Simulation summary

At the PBEsol on HSE06 geometries level, the complex formed by antisite silicon on the carbon sublattice and gallium on the silicon site in 4H-carborundum (4H polytype, charge 0, spin 1/2, on the hexagonal site of Si and the quasi-cubic site of C, about Cs symmetry, nucleus: C with 4 Si at 1.87 to 1.89 Å, 3.1 Å from the atom with the most spin) (remark: a mean over unlike nuclei or directions) shows an A_iso(¹³C) of 5.92 MHz, a dipolar ¹³C hyperfine coupling constant T (A∥ = a_iso + 2T) of 2.84 MHz and a ∫(ρ↑ − ρ↓) dV over the atom's Voronoi cell of 0.028 electrons.

According to hybrid DFT (HSE06), the complex formed by a substitutional magnesium impurity and a substitutional aluminum impurity in carbon (C) [Fd-3m, No. 227] (charge +1, spin 1, about C3v symmetry, nucleus: C with 4 C at 1.53 to 1.55 Å, 2.38 Å from the atom with the most spin, mean of 3 alike) has an A_iso(¹³C) of 11.2 MHz, a dipolar ¹³C hyperfine coupling constant T (A∥ = a_iso + 2T) of 2.20 MHz, a ∫(ρ↑ − ρ↓) dV over the atom's Voronoi cell of 0.031 electrons, a s-orbital spin population in the atom's PAW sphere of 0.004 electrons and a p contribution to the site's PAW-sphere spin magnetisation of 0.021 electrons.

At the DD-PBE0 on HSE06 geometries level, the complex formed by silicon on the hafnium site and carbon on the oxygen site in monoclinic hafnium(IV) oxide (charge -1, spin 1/2, on the O site with 4 Hf at a mean 2.20 Å, about C1 symmetry, nucleus: C with 1 Si at 1.85 Å and 3 Hf at 2.33 to 2.51 Å, part of the defect and with the most spin) (remark: this charge is never the stable one) shows an A_iso(¹³C) of 46.2 MHz, a dipolar ¹³C hyperfine coupling constant T (A∥ = a_iso + 2T) of 59.5 MHz and a ∫(ρ↑ − ρ↓) dV over the atom's Voronoi cell of 0.711 electrons.

At the r2SCAN on HSE06 geometries level, the complex formed by yttrium on the zirconium site and carbon on the oxygen site in m-zirconium(IV) oxide (charge 0, spin 1/2, on the O site with 3 Zr at a mean 2.09 Å, about C1 symmetry, nucleus: C with 1 O at 1.44 Å, 2 Zr at 2.15 to 2.25 Å and 1 Y at 2.87 Å, part of the defect and with the most spin) (remark: in a test radical the isotropic part was over 25% off the all-electron value) shows an A_iso(¹³C) of 141 MHz and a dipolar ¹³C hyperfine coupling constant T (A∥ = a_iso + 2T) of 63.8 MHz.

At the PBEsol on HSE06 geometries level, the complex formed by carbon on the nitrogen site and beryllium on the boron site in h-boron nitride [P63/mmc, No. 194] (at the measured lattice, charge 0, spin 1, about C2v symmetry, nucleus: C with 2 B at 1.50 Å and 1 Be at 1.76 Å, part of the defect and with the most spin) (remark: the ground state is unsure) shows an A_iso(¹³C) of 26.0 MHz, a dipolar ¹³C hyperfine coupling constant T (A∥ = a_iso + 2T) of -29.1 MHz and a ∫(ρ↑ − ρ↓) dV over the atom's Voronoi cell of 1.112 electrons.